{"compound": "InGaZnO₄ (amorphous, low density, 5.53 g/cm³)", "system": "O atom (bonded to 2 In and 1 Ga at 1.88 to 2.16 Å), quenched sample no. 8, free of defects", "method": "r2SCAN with semicore states", "remark": "such values missed their lab check; a learned potential made the glass", "C_Q (e²qQ/h) of ¹⁷O [MHz]": 6.87}